r²SCAN+rVV10//rev-vdW-DF2 gives the reaction Ru(Me-amd)2(CO)2* → Ru(CH3NC(CH3)NCH2)(Me-amd)(CO)2* + H* on Ru(0001) precovered with 5.0 CH3 per nm² (1.59 nm² cell, Me-amd: N,N'-dimethylacetamidinate) (remark: the same calculation in rev-vdW-DF2 missed its lab check on clean surfaces' barriers; the clean surface was searched harder than the layer; it binds differently on the clean surface) an energy of the transition state less that on the clean surface, both relative to the gas of 3.06 eV.
rev-vdW-DF2 gives the reaction Rh(C2H4)2(acac)* → Rh(C2H4)2* + acac* on Rh(111) precovered with 10.2 O per nm² (1.57 nm² cell, acac: acetylacetonate) (remark: this method missed its lab check on clean surfaces' barriers; it binds differently on the clean surface) an energy of the transition state less that on the clean surface, both relative to the gas of 2.24 eV.